First-principles data

ZnPbI<sub>4</sub> in R-3m, no. 166 was studied in PBE+D3(BJ), where its volume equals 36.0 Å³ per atom.
Within PET-OMAD-S (machine-learned potential), ZrSi<sub>2</sub>O<sub>6</sub> in C222, no. 21 is found to have a volume of 17.1 Å³ per atom.
ordered Si<sub>0.5</sub>Ge<sub>0.25</sub>Sn<sub>0.25</sub> in P-4m2, no. 115 (-1% biaxial strain in the (001) plane) was studied in revPBE, where its volume equals 25.3 Å³ per atom.
Within GFN1-xTB (tight binding), ordered InP<sub>0.2</sub>As<sub>0.8</sub> in R3m, no. 160 is found to have a volume of 27.8 Å³ per atom.